r²SCAN on r²SCAN+rVV10 geometries predicts that an O atom (bonded to S; accepting an H bond from O) of intact adsorbed SOCl2 on hydroxylated monoclinic HfO2(-111), with 2.3 terminal OH and 2.3 bridging OH per nm² (coverage 0.76 per nm²) (remark: partly dissociated, with a bond stretched by over 18%; at best metastable, as a reacted form is lower) has a ground-state q$_{Bader}$(O) of -1.25 e, a final-state Bader charge of O, including the core-hole charge of -0.74 e and a Bader electron gain ΔN of the adsorbate in response to core ionization (overestimates the transferred charge) of 0.30.
harmonic transition-state theory on rev-vdW-DF2 gives the elementary step CH$_{3}$CH$_{2}$CH$_{2}$C* → CH$_{3}$CH$_{2}$CHC* + H* on the Al/Cu-terminated η2-CuAl(001) surface, with cell axes ordered b < c < a (remark: this method missed its lab check on barriers) a log10 of the forward rate constant in s⁻¹ at 200 °C of 2.5, a log10 of the forward rate constant in s⁻¹ at 300 °C of 4.4, a log10 of the forward rate constant in s⁻¹ at 400 °C of 5.7 and a lg(k$_{rev}$/s⁻¹) at 300 °C, site-normalised, unit coverages of 7.7.
CCSD(T)//ωB97X-D3(BJ) predicts that the gas-phase oxidative addition of CH3CH2I to IrCl3 to form Ir(C2H5)Cl3I (remark: the same calculation in ωB97M-V missed its lab check on transition metals' reaction enthalpies; strong spin-orbit coupling is left out; the path may end in a higher isomer of the product) has a ΔH$_{r}$(T = 298 K) of -108.7 kJ mol⁻¹.
binary-encounter-Bethe (BEB) theory on G0W0 levels//ωB97X-D3(BJ) gives gaseous SiF(NHMe) (name: fluoro(methylamido)silicon) (remark: not checked against measurements) a total electron-impact ionization cross section at 70 eV of 9.61 Å², a total electron-impact ionization cross section at 100 eV of 9.46 Å², a total electron-impact ionization cross section at 200 eV of 7.67 Å², a total electron-impact ionization cross section at 500 eV of 4.59 Å² and a total electron-impact ionization cross section at 1000 eV of 2.80 Å².
DFT (r2SCAN) gives substitutional Hf on the Ta site in amorphous Ta$_{40}$W$_{35}$Si$_{25}$ (mean over sites) (remark: a learned potential made the glass) a net Bader charge of Hf of 1.29 e, a volume of the Bader basin of Hf of 13.2 Å³, an atomic magnetic moment of Hf of 0 μB and a d$_{NN}$ of Hf of 2.58 angstrom.
DFT (r2SCAN) gives an O–vacancy defect pair (O$_{N}$–Vac$_{Al}$) in wurtzite AlN (charge 0, Cs symmetry) (remark: the ground state's spin is unsure) an average O–Al bond length over 3 bonds to the defect O of 1.823 angstrom and a total spin moment m$_{spin}$ of 2 μB.
HSE06 (relaxed in HSE06) gives one extra H2O molecule (intact or dissociated into two OH groups) in amorphous In-Ga-Zn-O (In:Ga:Zn = 2:1:2) (mean over sites beside voids) (remark: a learned potential made the glass; not checked against measurements, and a related check on crystals missed) a total energy of the two-hydroxyl configuration minus that of the molecular configuration of -0.27 eV.
G₀W₀@r²SCAN + r²SCAN relaxation energies gives an In dopant on a C site in orthorhombic Si$_{2}$CN$_{4}$ in No. 41 (remark: the host's gap may be too narrow; not converged with the cell's size; not checked against measurements) a (+1/+2) level relative to the valence band maximum of 1.54 eV.